First-principles data

Compound  Space group  Case  Theory  Bader charge of O (one atom 4.2 Å from the defect's centre) [e]  Bader charge of Si (one atom 4.2 Å from the defect's centre) [e]  Bader charge of O (one atom 4.5 Å from the defect's centre) [e]
α-quartz SiO₂  P3₂21, No. 154  Hᵢ–Mg_Si pair, net charge -1 e  DFT-r2SCAN  -1.62  3.23  -1.62